Crystal  Symmetry  Case  Method  Remark  Result
GeSi3C3Sn  P3m1  neutral C vacancy (next to 1 Si), 32-atom cell, from the pure elements  vdW-DF  doubtful: it includes the strain energy of another functional's geometry  E_f -1.4 eV
Pb3S2Se(110)  I4/mmm, #139  t_film = 9.0 Å  PET-OMat-S (machine-learned potential)  -  E_surf 0.2 J/m²
CdI2-type HfS2  -  nanosheet, 3L  PBE  -  valence band maximum below the vacuum level 6.5 eV
WNb2  P-3m1, #164  neutral interstitial hydrogen atom (H_i), +1% equibiaxial strain in (0001) ∥ cubic {111}, supercell size: 27 atoms  PBE  -  maximum displacement of a host atom from its unrelaxed position 0.073 Å
BaPb3S4O12  Pm, #6  -  PBEsol  -  enthalpy of formation -1.6 eV/atom
CuTaO3(11-20)  R-3c, #167  t_film = 5.2 Å  PBEsol  -  E_surf 0.9 J/m²
SrTiO3  P4/mmm, #123  tantalum substitutional on titanium (Ta_Ti), -0.75% biaxial strain in the (001) plane, 1/8 doping  PBEsol  -  substitution energy 0.7 eV
Sr3CdF8  Pm-3m, #221  -  PBE+D3(BJ)  -  calculated largest eigenvalue gap in the neighborhood of the Fermi level 4.771 eV; calculated HOMO-LUMO gap 4.771 eV
Sn2S3Te  Ima2, #46  neutral missing sulfur atom (v_S) (site 1 of 2), calculated in a cell of 24 atoms  PBE  -  calculated HOMO-LUMO gap 0.159 eV
Pd2SiGe  P21  (001) surface, 5.4 Å film  PBE  -  average nearest-neighbour interatomic distance 2.416 Å; slab thickness between the outermost nuclei 4.020 Å; shortest nearest-neighbor distance 2.364 Å
TaNbAl6  C2/m, #12  indium substitutional on aluminum (In_Al) (next to 8 Al, 2 Nb and 2 Ta), site fraction 1/36  PBEsol  -  electronic density of states near the Fermi level (within about 0.4 eV) 0.176 states/eV per atom
RuCu2Al6(10-10)  P-3m1, #164  t_film = 14.1 Å  RPBE  -  workfunction 4.3 eV